DFT results

DFT-r2SCAN predicts that tetragonal AlZn₂AgSe₄ [#121] has a r2SCAN ωln for hole doping of 0.1 per atom of 8.8 meV.